We ran r²SCAN+rVV10 on a single Ni adatom on Ag(111) under 1.5% of biaxial tension and found that its nearest-neighbor Ag distance at the lowest-energy site is 2.53 angstrom, its height above the topmost atom of the clean surface at the most stable adsorption site is 1.85 angstrom, its Bader charge at the lowest-energy site is 0.11 e, its magnitude of the adatom's Hirshfeld magnetic moment (spin only) at the lowest-energy site is 1.11 μB and its hcp−fcc hollow-site energy difference is 0.011 eV.